| Crystal | Space group | System | Functional | Result |
|---|---|---|---|---|
| (101) tetragonal TiAu4 surface | No. 87 | half a plane of Ti termination above Au | DFT-r2SCAN | moment within spheres of topmost atoms (Ti) 1.01 μB |
| Nb2VSe4 | C2/m | (100) surface, ending in half a plane of V over Se | DFT-r2SCAN | moment within spheres of topmost atoms (V) 2.29 μB |
| (10-1) monoclinic CuTi2O2(PO4)2 surface | No. 14 | TiO2 termination above O | DFT-r2SCAN | moment within spheres of topmost atoms (Cu) 0.70 μB |
| (101) tetragonal VTe4 surface | No. 124 | Te termination above Te and V | r2SCAN+rVV10 | moment within spheres of topmost atoms (V) 1.43 μB |